Calculated properties

Formula	Space group	Method	Remark	Mean atomic volume [Å3/atom]
Ti3Mo5	C2/m	DFT-PBEsol	-	15
SrMgIn3	I-4m2, #119	DFT-r2SCAN	-	28
HfNbAg	P4/nmm, #129	GAM	-	20
Hf3TiN	Pm-3m, #221	MS-B86bl	-	17
K2PdS2	Cmc21	DFT-HSE06	-	25
Zn3Cd5SeTe7	Pmm2	DFT-PBEsol	-	31
Ru3Ga	P63/mmc	DFT-HSE06	-	14
Ta4Mo5	I4/mmm, #139	EAM (force field)	-	17
ErFe2Si2	I4/mmm, #139	DFT-PBEsol	-	14
Ba4H4Se4I3Br	Cm, #8	DFT-r2SCAN	-	35
Ti2MoNi	P4/mmm, #123	EAM (force field)	-	16
NbCuSn	Pnma, #62	DFT-r2SCAN	-	17
Ta3W2Mo3	Immm	PET-OMat-S (machine-learned potential)	-	17
Cd2Hg2ZnSe5	I-4m2, #119	DFT-r2SCAN	-	28
Sc6IrRh3Sn2	I4mm, #107	SevenNet-0 (machine-learned potential)	-	19
CaCdPH	P63mc, #186	DFT-PBEsol	-	18
Cu4SnPb7	P-43m, #215	DFT-PBEsol	-	24
Be2Mg4TeSe2S3	Cm, #8	r2SCAN+D4	-	22
Sc2Pd8Zn2In3Ga	Immm, #71	MACE-MPA-0 (machine-learned potential)	doubtful: it relaxed to a cell whose proportions differ from the given one's by over 8%	17
Pd5Au3	Cmmm, #65	DFT (LDA)	-	15
Hf4Ta2NbC7	C2/m, #12	rev-vdW-DF2	-	12
Ti5Se2S2	C2/m, #12	DFT-PBEsol	-	17
Hg5S2Se2Te	I-4m2	DFT-r2SCAN	-	29
K2TlInAu4I8	P222, #16	WC	-	34
BaSr2Ag12	Fmmm, #69	DFT-r2SCAN	-	24
NbMo2Al12	Cm, #8	DFT-PBEsol	-	16
CaPb4Te5	I4/m, #87	DFT-r2SCAN	-	35
BaSrZr2As4O16	C2/m	DFT-HSE06	-	16
CaFePC	P4/nmm, #129	DFT-r2SCAN	-	15
Ba2ZrMnO6	Fm-3m, #225	DFT-r2SCAN	not the ground state	13
InNiO3	R3c	DFT-PBEsol	-	10
Ca2Ni3O8	C2/m, #12	DFT-HSE06	-	11